According to GGA-PBE, trigonal NbGaCGe (P3m1, No. 156) (remark: doubtful: it includes the strain energy of another functional's geometry) has an energy of formation of 0.56 eV per atom. At the PBE+D3(BJ) level, Ga2AlAs3 (P63mc) shows a mean electron mass of 0.05 electron masses. According to r²SCAN, rhombohedral YGaO3 (R-3c, No. 167) (remark: doubtful: it includes the strain energy of another functional's geometry) has an energy of formation of -2.98 eV per atom. At the PBE+U level, GdGaSn2 (I-42d) shows an energy of formation of -0.35 eV per atom. At the GGA-PBE level, TeMoN2Br2 (P-6m2) (remark: doubtful) shows a density of states within about 0.2 eV of the Fermi level of 0.440 states/eV per atom and a largest spin moment on one atom of 0.334 μB. At the MACE-MPA-0 (machine-learned potential) level, rhombohedral MnP2FeO6 (R3, No. 146) (-0.5% biaxial strain in the (0001) plane) (remark: doubtful: it relaxed to a cell whose proportions differ from the given one's by over 8%) shows a volume of 18.8 Å³ per atom. At the GFN1-xTB (tight binding) level, trigonal Si3Ge2Sn (P3m1, No. 156) (+0.75% uniaxial strain along [1-100]) shows an energy relative to the unstrained cell of 0.287 meV/atom and a uniaxial stress, positive in tension of 0.570 GPa. At the GGA-PBE level, tetragonal barium iron arsenide (I4/mmm, No. 139) (+1.6% uniaxial strain along [001], other dimensions held) shows a density of states within about 0.2 eV of the Fermi level of 0.727 states/eV per atom, an energy relative to the unstrained cell of 1.401 meV/atom and a uniaxial stress, positive in tension of 1.338 GPa. At the GGA-PBEsol level, Mg2SnGeO6 (R3) shows a volume of 10.4 Å³ per atom. According to r²SCAN, a sheet of WMoTe4 has an electron affinity of 3.64 eV. According to MACE-MPA-0 (machine-learned potential), tetragonal Al2RhRu (P4/mmm, No. 123) (+2% uniaxial strain along [110]) has an energy relative to the unstrained cell of 5.268 meV/atom and a uniaxial stress, positive in tension of 6.183 GPa. At the GGA-PBE level, a freestanding sheet of ordered H2Mg0.5Cd0.5O2 shows an electron affinity of 1.38 eV. According to PBE+D3(BJ), monoclinic BiSbSe3 (Cm, No. 8) has a volume of 26.8 Å³ per atom. According to LDA, CaCdSi2O6 (C2/c) has an energy of formation of -2.91 eV per atom. According to PBE+D2, hexagonal Sr2KAsCl2 (P-6m2, No. 187) has a mean electron mass of 0.27 electron masses. At the GGA-PBE level, trigonal In2BAs3 (P3m1, No. 156) (+3% biaxial strain in the (0001) plane) shows a strain normal to the (0001) plane of -1.451 %. According to LDA, NaH (Fm-3m) (-1.2% uniaxial strain along [001]) has an energy relative to the unstrained cell of 0.307 meV/atom and a uniaxial stress, positive in tension of -0.654 GPa. At the PET-OMat-S (machine-learned potential) level, Na2Be3S4 (P-6m2) (+1.2% biaxial strain in the (0001) plane) shows an energy relative to the unstrained cell of 2.677 meV/atom and a mean in-plane stress, positive in tension of 1.766 GPa. According to GGA-PBE, delta-tungsten mononitride (+3% biaxial strain in the (0001) plane, other dimensions held) has a density of states within about 0.2 eV of the Fermi level of 0.548 states/eV per atom, a mean Fermi velocity of 6.582 10⁵ m/s, an energy relative to the unstrained cell of 43.36 meV/atom and a mean in-plane stress, positive in tension of 21.49 GPa. According to GGA-PBEsol, hexagonal ordered LaCl1.5Br1.5 (P-6, No. 174) has a lowest optical phonon at the zone centre (negative if imaginary) of 77.26 cm⁻¹. At the AM05 level, barium monoferrite (BaFe2S4) (I4/m) (+0.8% biaxial strain in the (001) plane) shows a net moment of 0.00 μB per atom. At the rev-vdW-DF2 level, monoclinic W2Ta3C5 (C2/m, No. 12) shows a computed band gap of 0.00 eV. At the GGA-PBE level, hexagonal CuMgO2 (P-6m2, No. 187) shows a lowest optical phonon at the zone centre (negative if imaginary) of 201.1 cm⁻¹. At the r²SCAN level, RbFeF3 (Pm-3m) (remark: not the ground state) shows a largest spin moment on one atom of 3.666 μB. As measured, RbFeF3 (Pm-3m) has an ordered moment of 4.6 μB (for Fe).